According to revPBE0, LuScSi2O7 (C2) (remark: doubtful: it includes the strain energy of another functional's geometry) has a ΔE$_{mix}$ vs. C2/m Sc$_{2}$Si$_{2}$O$_{7}$ and C2/m Lu$_{2}$Si$_{2}$O$_{7}$ of 1.489 meV per atom.

At the r²SCAN level, GaInZnSe$_{2}$STe (P1, triclinic) shows a volume of 26.9 Å³/atom.